The (100) surface of InGa2As3 (Imm2) (6.1 Å film) was studied in DFT-LDA, where its ionization potential equals 5.2 eV.
A (010)-oriented film of CaF$_2$ (calcium fluoride) (about 7 Å thick, with H for the outermost F) was studied in PBEsol+D3(BJ), where its ionization potential equals 5.7 eV.
A (0 1 0)-oriented surface of Cs$_6$InAs$_3$ (cesium indium arsenide) (#11) (6.5 Å film) was studied in DFT (PBE), where its ionization potential equals 1.9 eV.
Within revPBE, the (010) surface of HfO2 (Pca21) (10.0 Å film) is found to have an ionization potential of 7.0 eV.